First-principles data

zinc germanium nitride(11-20) (space group R3m), 9.5 Å film by PBE+D3 (remark: doubtful: it includes the strain energy of another functional's geometry) => E_surf 1.59 J m⁻²
zinc-blende ZnS (space group F-43m), neutral Zn vacancy, 32-atom cell by DFT (LDA) (remark: doubtful: the moment doesn't fit the electron count, so bands are partly filled on this k-mesh) => net μ_spin per cell 0.834 Bohr magnetons, maximum site-projected spin moment 0.129 Bohr magnetons
Al2TaNbO8 (space group Pnc2), neutral Al_Nb, 48-atom cell by DFT (r2SCAN) => net μ_spin per cell 2 Bohr magnetons, maximum site-projected spin moment 0.583 Bohr magnetons
WMoC2 (space group P-6m2), (11-20) surface, 4.3 Å film by DFT-PBEsol => E_surf 4.00 J m⁻²
MgBe3O4 (space group Cm), neutral Be vacancy (site 3 of 3), 32-atom cell by DFT-PBE => net μ_spin per cell 2 Bohr magnetons, maximum site-projected spin moment 0.470 Bohr magnetons
ordered Ge1.5Si1.5N4 (space group P-6), neutral Vac_N (next to 3 Ge), 28-atom cell by optB88-vdW => net μ_spin per cell 0.999 Bohr magnetons, maximum site-projected spin moment 0.127 Bohr magnetons
GeSiCSn(11-20) (space group P3m1), 5.6 Å film by PBE+D3(BJ) => density of states within about 0.2 eV of the Fermi energy 0.323 states/eV per atom
Y2ScAlN4 (space group R-3m), C_N (next to 3 Al and 3 Y), 1 in 16 by rev-vdW-DF2 => net μ_spin per cell 0.926 Bohr magnetons, maximum site-projected spin moment 0.256 Bohr magnetons